DFT results

Calculations on SiI₄ adsorbed on the clean Si-Co-Si-terminated CoSi₂(111) surface (coverage 0.91 per nm², intact) with r2SCAN+rVV10 (remark: at best metastable, as a reacted form is lower in r2SCAN+rVV10) yield a Q_Bader(adsorbate), net of -0.46 e and a ΔΦ of -0.72 eV.
With rev-vdW-DF2, we obtain for Ru(EtCp)(dmpd) adsorbed on Ru(10-15) precovered with 11.8 H per nm² (1.69 nm² cell, dmpd: 2,4-dimethylpentadienyl) an adsorbate net charge from Bader charge analysis of 0.11 e, a Δφ on adsorption of -1.36 eV and a highest harmonic vibrational frequency of the adsorbate of 3145 cm^-1.
Calculations on MgCp2 adsorbed on Mo(110), with half a layer of O in threefold hollows (2×1) (coverage 0.89 per nm², intact) with r2SCAN+rVV10 (remark: partly dissociated, with a bond stretched by over 18%) yield a Q_Bader(adsorbate), net of 0.44 e and a ΔΦ of -0.73 eV.
Calculations on O atom adsorbed on Rh(111) at an O precoverage of 5.1 nm⁻² (1.57 nm² cell) with rev-vdW-DF2 yield an adsorbate net charge from Bader charge analysis of -0.70 e, a Δφ on adsorption of 0.07 eV and a highest harmonic vibrational frequency of the adsorbate of 492 cm^-1.
With r2SCAN+rVV10, we obtain for AlEt2Cl adsorbed on α-cristobalite SiO2(101) with 4.9 single silanols per nm² (coverage 0.61 per nm², intact) a Q_Bader(adsorbate), net of 0.07 e and a VL shift upon adsorption of 0.22 eV.
Calculations on MoO₂Cl₂ adsorbed on aminated monoclinic HfO₂ (001) with surface densities of 3.8 bridging NH₂ and 3.8 bridging OH per nm² (coverage 0.95 per nm², intact) with r2SCAN+rVV10 (remark: the surface is metastable, as it has a lower form) yield a Q_Bader(adsorbate), net of -0.25 e and a VL shift upon adsorption of 1.23 eV.
Calculations on hexafluorobutadiene adsorbed on θ-TaN(0001), with a full layer of NH in the places of the next N (coverage 1.12 per nm², intact) with r2SCAN+rVV10 (remark: an idealized termination) yield a Q_Bader(adsorbate), net of -0.04 e and a ΔΦ of 0.01 eV.
With r2SCAN+rVV10, we obtain for thiophene adsorbed on bare α-Al2O3(0001) (coverage 0.73 per nm², intact) a Q_Bader(adsorbate), net of 0.03 e and a VL shift upon adsorption of -0.44 eV.
With rev-vdW-DF2, we obtain for cyclo[CCHCHCHCHCH]* on Ni(111) an adsorbate net charge from Bader charge analysis of -0.51 e, a work function shift on adsorption at 1 adsorbate per 0.85 nm² of -0.96 eV and a highest harmonic vibrational frequency of the adsorbate of 3064 cm^-1.
Calculations on BuSH adsorbed on TiN(111), with a full layer of O in the places of the next N (coverage 1.08 per nm², intact) with r2SCAN+rVV10 (remark: an idealized termination) yield a Q_Bader(adsorbate), net of 0.19 e and a ΔΦ of -1.19 eV.
Calculations on BBB on the Al-terminated (110) surface of Al₃Ti with rev-vdW-DF2 (remark: the surface itself rearranges) yield an adsorbate net charge from Bader charge analysis of -4.05 e, a work function shift on adsorption at 1 adsorbate per 1.4 nm² of 0.04 eV and a highest harmonic vibrational frequency of the adsorbate of 1043 cm^-1.
With rev-vdW-DF2, we obtain for CH3CH adsorbed on Mo/Si-terminated tetragonal MoSi2(110) an adsorbate net charge from Bader charge analysis of -1.32 e, a work function shift on adsorption at 1 adsorbate per 1.25 nm² of -0.23 eV and a highest harmonic vibrational frequency of the adsorbate of 2977 cm^-1.
With rev-vdW-DF2, we obtain for CH3C(O)CHCCHC adsorbed on Ir(111) an adsorbate net charge from Bader charge analysis of -0.71 e, a work function shift on adsorption at 1 adsorbate per 1.03 nm² of -1.31 eV and a highest harmonic vibrational frequency of the adsorbate of 3064 cm^-1.
Calculations on ZrCl₄ adsorbed on monolayer MoS₂ (freestanding) (coverage 0.72 per nm², intact) with r2SCAN+rVV10 yield a Q_Bader(adsorbate), net of -0.01 e and a VL shift upon adsorption of 0.06 eV.
With rev-vdW-DF2, we obtain for SiH3 adsorbed on Si-terminated C54-TiSi2(111) precovered with 4.4 CH3CH(CH3)O per nm² (1.36 nm² cell) (remark: the surface itself rearranges; an adsorbed state may be short-lived; the layer has a lower arrangement that the search missed; the search may have missed a lower arrangement of the layer) an adsorbate net charge from Bader charge analysis of -0.23 e, a Δφ on adsorption of 0.25 eV and a highest harmonic vibrational frequency of the adsorbate of 2276 cm^-1.
With r2SCAN+rVV10, we obtain for phenol adsorbed on bare anatase TiO2(101) (coverage 0.86 per nm², intact) a Q_Bader(adsorbate), net of 0.07 e and a VL shift upon adsorption of -0.47 eV.
With rev-vdW-DF2, we obtain for WHOF3 adsorbed on W(110) (remark: some starts fell apart, so it may be short-lived) an adsorbate net charge from Bader charge analysis of -1.58 e, a work function shift on adsorption at 1 adsorbate per 1.14 nm² of 0.51 eV and a highest harmonic vibrational frequency of the adsorbate of 1439 cm^-1.
With r2SCAN+rVV10, we obtain for Mo(NMe2)4 adsorbed on diamond(100)-(2×1), with one H on each dimer atom (coverage 0.99 per nm², intact) a Q_Bader(adsorbate), net of -0.01 e and a VL shift upon adsorption of -0.07 eV.
With r2SCAN+rVV10, we obtain for hexafluoroacetylacetone (enol) adsorbed on amorphous InGaZnO4 with 6.9 OH per nm² (coverage 0.86 per nm², intact) (remark: one small patch, and a learned potential made the glass; the surface is metastable, as it has a lower form; at best metastable, as a reacted form is lower in r2SCAN+rVV10; a bond of the surface opens) a Q_Bader(adsorbate), net of -0.29 e and a VL shift upon adsorption of 0.36 eV.
With r2SCAN+rVV10, we obtain for TiCl4 adsorbed on fluorinated bixbyite Y2O3(111), with 3.1 bridging F per nm² (coverage 0.52 per nm², intact) (remark: partly dissociated, with a bond stretched by over 18%; a bond of the surface opens) a Q_Bader(adsorbate), net of -0.57 e and a VL shift upon adsorption of 1.12 eV.
Calculations on adsorbed CH₃CHC on Al-terminated θ-CuAl₂(001) with rev-vdW-DF2 yield an adsorbate net charge from Bader charge analysis of -1.69 e, a work function shift on adsorption at 1 adsorbate per 1.46 nm² of -0.21 eV and a highest harmonic vibrational frequency of the adsorbate of 3003 cm^-1.
Calculations on SiC* on the Si-terminated RhSi(011) surface (MnP structure type, axes b < a < c) with rev-vdW-DF2 (remark: the surface itself rearranges) yield an adsorbate net charge from Bader charge analysis of -0.99 e, a work function shift on adsorption at 1 adsorbate per 1.58 nm² of -0.05 eV and a highest harmonic vibrational frequency of the adsorbate of 953 cm^-1.
Calculations on CH₃NH on Si-terminated HfSi(210) (b < c < a setting) with rev-vdW-DF2 yield an adsorbate net charge from Bader charge analysis of -0.73 e, a work function shift on adsorption at 1 adsorbate per 1.07 nm² of -0.52 eV and a highest harmonic vibrational frequency of the adsorbate of 3329 cm^-1.
Calculations on hexafluorobutadiene adsorbed on bare monoclinic ZrO2(-111) (coverage 0.75 per nm², intact) with r2SCAN+rVV10 (remark: at best metastable, as a reacted form is lower in r2SCAN+rVV10) yield a Q_Bader(adsorbate), net of -0.19 e and a VL shift upon adsorption of 0.23 eV.